Calculations on cubic Ge (Fd-3m) (pure shear stress on the (111) plane in the [11-2] direction) with RPBE yield a true shear stress at a shear strain of 1.4% of 0.51 GPa, a true shear stress at a shear strain of 3.5% of 1.24 GPa, a true shear stress at a shear strain of 7% of 2.35 GPa, a true shear stress at a shear strain of 10.5% of 3.30 GPa, a true shear stress at a shear strain of 14% of 4.02 GPa and a true shear stress at a shear strain of 17.5% of 4.50 GPa.
Calculations on the gas-phase reaction TaF(OH)4 → TaF(OH)3 + OH with a collision-limit estimate on r2SCAN-D4//PBE0-D3(BJ) (remark: not checked against measurements) yield an upper-bound log10 k(p→∞) at 200 °C, with k in s⁻¹ of -33.0, an upper-bound log10 k(p→∞) at 300 °C, with k in s⁻¹ of -23.8 and an upper-bound log10 k(p→∞) at 400 °C, with k in s⁻¹ of -17.4.
With LAK on r2SCAN geometries, we obtain for an In atom (bonded to 4 O and 1 H; to 5 O without the defect; 2.06 Å from the defect) at an O vacancy holding one H (charge +1; as H on metal; the missing O was bonded to 2 In and 2 Zn; nearest metals In at 1.9 Å, In at 2.4 Å, Zn at 2.8 Å, Zn at 2.8 Å and Zn at 3.0 Å) in InGaZnO<sub>4</sub> (amorphous, quench rate = 270 K/ps) (remark: such values missed their lab check, which had only other elements; a learned potential made the glass) a quadrupole coupling constant C_Q of ¹¹⁵In of 219 MHz.
With transition-state theory on ωB97M-V//r2SCAN+rVV10, we obtain for the reaction O-H* + Ru(chd)(CO)3 → O-Ru(CO)3(chd·H)* (Ru(chd)(CO)3 = tricarbonyl(1,3-cyclohexadiene)ruthenium) on β-phase Si<sub>3</sub>N<sub>4</sub>(0001) covered by 6.0 OH and 6.0 NH per nm² (surface cell area 1.50 nm², p = 10 Pa) (remark: r2SCAN+rVV10 missed its lab check on sticking probabilities; a lower path may exist; the product can fall back, so it assumes a further step that takes 1 s; the slab has a lower form; with estimated vibrations) a log₁₀ of the net reaction rate per surface site (s⁻¹) at 150 °C, side reactions ignored of -12.8, a log₁₀ of the net reaction rate per surface site (s⁻¹) at 250 °C, side reactions ignored of -13.0, a log₁₀ of the net reaction rate per surface site (s⁻¹) at 350 °C, side reactions ignored of -13.2 and a log₁₀ of the net reaction rate per surface site (s⁻¹) at 450 °C, side reactions ignored of -13.3.
With ωB97M-V//r2SCAN+rVV10, we obtain for the reaction [C2H5O]* + Mo(NtBu)2(NMe2)2 → NMe2* + [C2H5O]Mo(NtBu)2(NMe2) (Mo(NtBu)2(NMe2)2 = bis(tert-butylimido)bis(dimethylamido)molybdenum) at a full inhibitor layer of ethanol (bound by EtOH + OH* → C2H5O* + H2O; 5.4 per nm²), less one molecule per cell, on amorphous Al<sub>2</sub>O<sub>3</sub> surface with an OH density of 7.2 nm⁻² (surface cell area 1.11 nm²) (remark: not checked against measurements; in the adsorbed product the ligand only bridges to the surface; one patch of a glass that a learned potential made; the slab has a lower form) a reaction energy to the adsorbed products, relative to the separated reactants of 0.00 eV.
Calculations on interstitial H in amorphous Ga2O3 (180-atom sample no. 6) with HISS + transition-state theory with r2SCAN prefactors (remark: a learned potential made the glass; the activation energy is too high, to judge by measurements; the highest saddle's energy is only estimated) yield a log10 of the defect diffusion coefficient in cm²/s at 100 °C, with the Fermi level at the CBM and trapping at charge -1 of -28.9, a log10 of the defect diffusion coefficient in cm²/s at 200 °C, with the Fermi level at the CBM and trapping at charge -1 of -23.2, a log10 of the defect diffusion coefficient in cm²/s at 300 °C, with the Fermi level at the CBM and trapping at charge -1 of -19.5 and a log10 of the defect diffusion coefficient in cm²/s at 400 °C, with the Fermi level at the CBM and trapping at charge -1 of -16.9.
Calculations on H_i in a-Ga-Zn-O (Ga:Zn = 2:1) (site-averaged (12 sites) with 1 Ga + 1 Zn in the surrounding shell) with HSE06 hybrid DFT (remark: a learned potential made the glass; not checked against measurements; in r2SCAN it would probably ionise first at some sites) yield a smallest activation energy for an elementary H jump between metal cations, charge state -1 of 0.81 eV.
Calculations on the wet-etch step in which aqueous Cl⁻ breaks the Ti-O bond of the TiO<sub>2</sub> cluster model Ti(OH)<sub>3</sub>-OTi(OH)<sub>3</sub> (3 additional explicit water molecules, 1 M etchant, pathway in which the metal first binds the incoming group) with ωB97M-V/SMD//B3LYP-D4 (remark: this method missed its lab check; includes the metal's uptake of water; the metal may hold too few waters; forms with a further bridge, which can be much lower, were left out) yield an electronic energy of the reactant complex relative to the isolated reactants of -75.0 kJ/mol, an electronic energy of the first transition state (Ti-Cl bond formation) relative to the separated reactants of -25.4 kJ/mol, an electronic energy of the intermediate (bond intact, new non-water ligand on the metal) relative to separated reactants of -51.2 kJ/mol, a second-step (Ti–O bond scission) transition-state electronic energy relative to the reactants at infinite separation of -20.7 kJ/mol and a ΔE<sub>el</sub>(separated reactants → product complex) of -32.0 kJ/mol.
With HSE06 (partly with r2SCAN force constants) + T-matrix and Boltzmann transport, we obtain for C on O's site in bixbyite In2O3 (Ia-3) (charge -1, 1 unpaired electron, no free-carrier scattering, 1e20 defects/cm³) (remark: the same calculation in r2SCAN missed its lab check on dopants that give free carriers; the defect's scattering is probably a little low; leaves out scattering by the defect's spin or reorientation; the change in the bonds probably reaches beyond the atoms calculated) an average rate of phonon scattering by defects at 0.5 THz from bond-stiffness changes alone of 0.028 ns⁻¹, an average rate of phonon scattering by defects at 1 THz from bond-stiffness changes alone of 0.44 ns⁻¹, an average rate of phonon scattering by defects at 1.5 THz from bond-stiffness changes alone of 2.4 ns⁻¹, an average rate of phonon scattering by defects at 2 THz from bond-stiffness changes alone of 9.0 ns⁻¹, an average rate of phonon scattering by defects at 3 THz from bond-stiffness changes alone of 42 ns⁻¹ and an average rate of phonon scattering by defects at 4 THz from bond-stiffness changes alone of 44 ns⁻¹.
With LAK + Landauer transport, we obtain for the fcc Al Σ9[1-10](114) STGB (remark: the same calculation in r2SCAN missed its lab check) a specific resistance (resistance × area) of 0.341 fΩ m², a mean electron reflectivity of 32.6 % and an area-normalized Landauer conductance of 0.9579 ×10¹⁵ S/m².
Calculations on hexagonal Ru (P6<sub>3</sub>/mmc) (tensile axis ∥ [10-11], all other σ<sub>ij</sub> = 0) with r2SCAN meta-GGA yield a σ<sub>true</sub> at 1% tensile strain of 4.91 GPa, a σ<sub>true</sub> at 2.5% tensile strain of 11.7 GPa, a σ<sub>true</sub> at 5% tensile strain of 21.1 GPa, a σ<sub>true</sub> at 7.5% tensile strain of 27.3 GPa, a σ<sub>true</sub> at 8.8% tensile strain of 28.9 GPa and a σ<sub>true</sub> at 10% tensile strain of 29.4 GPa.
Calculations on the reaction O-[C3H9Si]* + RuCp2 → O-Ru(C5H5)* + [C3H9Si]C5H5 (RuCp2 = bis(cyclopentadienyl)ruthenium) at a full inhibitor layer of (dimethylamino)trimethylsilane (bound by SiMe3(NMe2) + H* → SiC3H9* + C2H7N; 2.8 per nm²) on amorphous SiO<sub>2</sub> surface with an OH density of 4.1 nm⁻² (surface cell area 1.45 nm², p = 10 Pa) with transition-state theory on optB88-vdW//r2SCAN+rVV10 (remark: not checked against measurements; a higher saddle may lie on the way; one patch of a glass that a learned potential made; the slab has a lower form; with estimated vibrations) yield a log10(k/s⁻¹) from the adsorbed state at 250 °C of -25.9.
With optB88-vdW//rev-vdW-DF2, we obtain for TiCl<sub>4</sub>* dissociation to TiCl<sub>3</sub>* + Cl* over Si-terminated TiSi(210) (lattice constants b < c < a) (remark: the same calculation in rev-vdW-DF2 missed its lab check) a barrier height from the adsorbed reactant to the transition state of 0.26 eV and a transition-state energy referenced to the vapor-phase reactant of -2.17 eV.
With r2SCAN meta-GGA, we obtain for an O atom (bonded to 3 In at 2.03 to 2.07 Å) in In-Ga-O in the amorphous phase (In:Ga at. ratio 3:1) (undefected host, quenched structure no. 2) (remark: such values missed their lab check; a learned potential made the glass) a ¹⁷O NMR quadrupolar coupling parameter C_Q of 5.41 MHz and an electric-field-gradient (EFG) asymmetry η of 0.16.
With RPBE, we obtain for the asymmetric 48.9° grain boundary (1 -4 0)/(-10 -2 7) (Σ51) in L12 Al3Sc (remark: not checked against measurements) an E<sub>GB</sub> of 0.95 J/m^2.
With ωB97M-V without VV10//ωB97X-D3(BJ), we obtain for gaseous Sb(CF3)Cl2 (name: dichloro(trifluoromethyl)antimony) a total dipole moment of 2.61 D.
Calculations on oxygen vacancy (V_O) close to the interface between amorphous Al<sub>2</sub>O<sub>3</sub> and amorphous InGa<sub>3</sub>Zn<sub>2</sub>O<sub>8</sub> (3.0 Å deep in the a-Al<sub>2</sub>O<sub>3</sub> layer measured from interface 1, bonded to 3 Al) with r2SCAN meta-GGA (remark: one site in one model; a nearby site is lower; a lower state of another sort isn't counted; a lower structure may be missing; the same calculation in HSE06 missed its lab check) yield an effective correlation energy U_eff at charge state +1 of -0.26 eV.
Calculations on an Al<sub>i</sub> center in t-ZrO<sub>2</sub> with HSE06 hybrid DFT (remark: a lower state may be missing; a further charge may be stable; this method missed its lab check) yield a maximum stable charge state, q<sub>max</sub> of 3 e and a lowest charge state that is stable of 0.00 e.
With DFT-LDA, we obtain for perovskite SrTiO<sub>3</sub>:Zr (1 Zr_Ti per 4 f.u.) ((001) film, -1% epitaxial strain, P1 structure, pseudocubic cell with a ≤ b) (remark: the same calculation in r2SCAN+rVV10 missed its lab check; for one orientation of the dopants; the cell is polar, so this may be a frozen ferroelectric's response; r2SCAN+rVV10 missed a lab check of how strain shifts anatase's soft mode; omits the quantum motion that keeps real SrTiO3 non-polar) an a-axis soft-mode frequency of 34 cm^-1, an ω<sub>soft</sub> (E ∥ b) of 33 cm^-1, a soft-mode frequency along the c axis of 169 cm^-1, a fraction of the a-axis ionic permittivity due to the soft mode of 0.17, a fractional soft-mode contribution to ε<sub>ion</sub> along b of 0.16 and a soft-mode fraction of the ionic dielectric constant along c of 0.17.
With r2SCAN meta-GGA, we obtain for wurtzite AlN with Ga on 66.7% of the cation sites (stress-free, one quasi-random Ga32Al16N48 cell) (remark: the same calculation in HSE06 missed its lab check) a calculated energy band gap (counting any defect levels) of 3.13 eV.
Calculations on the reaction RuO3(OH)* + H2 → (RuO3(OH)·H2)* (with its H-H bond parted) on AlN(0001), with NH2 on three in four of the top Al atoms and NH3 on the rest, carrying the product of N-H* + RuO4 → N-RuO3(OH)* (surface cell area 1.00 nm², p = 10 Pa) with transition-state theory on r2SCAN+rVV10 (remark: not checked against measurements; a higher saddle may lie on the way; a structure isn't fully relaxed; the polar slab has an unscreened field; the reference surface relaxed to a lower form; the surface rearranged as it relaxed) yield a log₁₀ of the net reaction rate per surface site (s⁻¹) at 150 °C, side reactions ignored of -3.2, a log₁₀ of the net reaction rate per surface site (s⁻¹) at 250 °C, side reactions ignored of -2.1, a log₁₀ of the net reaction rate per surface site (s⁻¹) at 350 °C, side reactions ignored of -1.4 and a log₁₀ of the net reaction rate per surface site (s⁻¹) at 450 °C, side reactions ignored of -0.8.
With DFT (PBEsol), we obtain for the polar Pca2₁ phase of HfO<sub>2</sub> with 12.5 cat.% Al and compensating vacancies on 3.12% of O sites (film orientation (001), -2% biaxial strain, Hf<sub>28</sub>Al<sub>4</sub>O<sub>62</sub> simulation cell, one quasi-random structure) (remark: not checked against measurements; a more distorted form of the stress-free polar phase is lower) a cell parameter a of 5.139 Å, a unit-cell parameter b of 4.877 Å and a cell length c of 5.082 Å.
Calculations on cubic RuAl (Pm-3m) (tensile axis ∥ [110], all other σ<sub>ij</sub> = 0) with DFT (PBEsol) yield a σ<sub>true</sub> at 1% tensile strain of 2.95 GPa, a σ<sub>true</sub> at 2.5% tensile strain of 7.17 GPa, a σ<sub>true</sub> at 5% tensile strain of 13.5 GPa, a σ<sub>true</sub> at 7.5% tensile strain of 19.1 GPa, a σ<sub>true</sub> at 10% tensile strain of 23.9 GPa and a σ<sub>true</sub> at 12.5% tensile strain of 28.0 GPa.
With PBE0-D3(BJ)//ωB97X-D3(BJ), we obtain for gaseous Mo(PMe3)2 (name: bis(trimethylphosphine)molybdenum) (remark: not checked against measurements) a vertical ionization potential of 3.77 eV and an ionization energy (adiabatic) of 3.70 eV.